{"compound": "initially bare ZrN(100), after adsorbing 28.6 F per nm²", "system": "0.84 nm² cell", "method": "r²SCAN+rVV10", "remark": "a rebuilt layer, which a real surface needn't reach; its electronic state is in doubt; the slab may be too thin", "⟨q_Bader⟩ before modification, surface Zr sites taking up 1 added F [e]": 1.91, "mean net atomic charge (Bader) after modification, surface Zr with 1 added F neighbors [e]": 2.20, "mean d(Zr–N) of intact back bonds, pre-modification, surface Zr receiving 1 added F [angstrom]": 2.288, "final mean length of surviving Zr–N back bonds at surface Zr coordinated by 1 added F [angstrom]": 2.280}
{"compound": "Cl-substituted H/4H-SiC(000-1) (one H atop each outermost C, 6.1 H per nm² replaced)", "system": "0.98 nm² cell", "method": "r²SCAN+rVV10", "remark": "on the hexagonally stacked one of this polytype's two terraces", "⟨q_Bader⟩ before modification, surface C sites taking up 1 added Cl [e]": -2.19, "mean net atomic charge (Bader) after modification, surface C with 1 added Cl neighbors [e]": -1.96, "mean d(C–Si) of intact back bonds, pre-modification, surface C receiving 1 added Cl [angstrom]": 1.873, "final mean length of surviving C–Si back bonds at surface C coordinated by 1 added Cl [angstrom]": 1.883}
{"compound": "TiSi2(C54)(001), rearranged from the bare surface, at 15.3 adsorbed O per nm²", "system": "1.57 nm² cell", "method": "r²SCAN+rVV10", "remark": "a rebuilt layer, which a real surface needn't reach", "⟨q_Bader⟩ before modification, surface Si sites taking up 4 added O [e]": -0.52, "mean net atomic charge (Bader) after modification, surface Si with 4 added O neighbors [e]": 3.33, "mean d(Si–Ti) of intact back bonds, pre-modification, surface Si receiving 4 added O [angstrom]": 2.701, "final mean length of surviving Si–Ti back bonds at surface Si coordinated by 4 added O [angstrom]": 2.761}
{"compound": "initially bare amorphous Al2O3 surface at an adsorbed HCl coverage of 14.4 nm⁻²", "system": "1.11 nm² cell", "method": "r²SCAN+rVV10", "remark": "a rebuilt layer, which a real surface needn't reach; one patch of a glass that a learned potential made", "mean Bader charge before the modification, lifted surface O bonded to 1 H of the added atoms [e]": -1.71, "average Bader atomic charge after the modification, for lifted surface O bonded to 1 of the added H [e]": -1.52, "d_avg of uncleaved oxygen–aluminum back bonds before the surface is modified (surface O subsequently raised and coordinated by 1 added H) [angstrom]": 1.780, "avg. O–Al backbond length, post-modification (intact bonds only, raised surface O with 1 added H attached) [angstrom]": 1.829}
{"compound": "initially bare hexagonal La2O3(0001), after adsorbing 0.8 HF per nm²", "system": "1.20 nm² cell", "method": "r²SCAN+rVV10", "remark": "a rebuilt layer, which a real surface needn't reach", "⟨q_Bader⟩ before modification, surface O sites taking up 1 added H [e]": -1.38, "mean net atomic charge (Bader) after modification, surface O with 1 added H neighbors [e]": -1.29}
{"compound": "OH-terminated amorphous Ta2O5 (restructured, HCl uptake of 3.1 molecules nm⁻²)", "system": "1.27 nm² cell", "method": "r²SCAN+rVV10", "remark": "one patch of a glass that a learned potential made; the starting surface has a lower form", "⟨q_Bader⟩ before modification, surface Ta sites taking up 1 added Cl [e]": 3.00, "mean net atomic charge (Bader) after modification, surface Ta with 1 added Cl neighbors [e]": 2.99, "mean d(Ta–O) of intact back bonds, pre-modification, surface Ta receiving 1 added Cl [angstrom]": 1.967, "final mean length of surviving Ta–O back bonds at surface Ta coordinated by 1 added Cl [angstrom]": 1.979}
{"compound": "Nb(110) slab, initially bare, with O surface coverage of 1.1 atoms per square nanometre", "system": "0.92 nm² cell", "method": "r²SCAN+rVV10", "⟨q_Bader⟩ before modification, surface Nb sites taking up 1 added O [e]": -0.10, "mean net atomic charge (Bader) after modification, surface Nb with 1 added O neighbors [e]": 0.37, "mean Nb–Nb back-bond length before modification, for back bonds that stay intact, surface Nb bonded to 1 of the added O [angstrom]": 2.827, "dbb(Nb–Nb), mean over intact back bonds, after modification, surface Nb bonded to 1 added O [angstrom]": 2.884}